Simulation summary

Task: estimate the r2SCAN+rVV10 result for hcp Xe(112̄2) surface.
Answer: specific surface energy 0.1 J m⁻²

Q: What does r²SCAN give for Co3 Ga1 Sc2(101̄1) surface (P6₃/mmc)?
A: The specific surface energy is 2.0 J m⁻².

Task: estimate the r²SCAN result for N3 Re1 Ta4(101̄2) surface (P6̄m2).
Answer: specific surface energy 2.8 J m⁻²

Task: estimate the r²SCAN result for Ge2 Mn1 O6(201) surface (P4₂/mnm).
Answer: specific surface energy 1.4 J m⁻²

Q: What does r2SCAN+rVV10 give for Cl5 Cs3 Mg1(310) surface (I4/mcm)?
A: The specific surface energy is 0.3 J m⁻².

Task: estimate the r²SCAN result for Sb1 Si1 Zr1(011) surface (Pnma).
Answer: specific surface energy 1.2 J m⁻²

Task: estimate the r2SCAN+rVV10 result for the (100) surface of Bi3Se2S2 (C2/m).
Answer: specific surface energy 0.3 J m⁻²

Task: estimate the r²SCAN result for Li2 N4 Zr3(0001) surface (P3m1).
Answer: specific surface energy 0.2 J m⁻²